| Crystal | Method | Adatom–Cu bond length (shortest) at the lowest-barrier diffusion transition state [Å] | Height above the topmost atom of the clean surface at the saddle point of the lowest-barrier hop [Å] | Bader charge at the transition state for the most favourable hop [e] | Magnitude of the adatom's Hirshfeld spin moment at the transition state of the lowest-barrier hop [μ_B] |
|---|---|---|---|---|---|
| single Al atom adsorbed on Cu(110) at a biaxial strain of −3% | r²SCAN+rVV10 | 2.36 | 1.05 | 1.16 | 0.00 |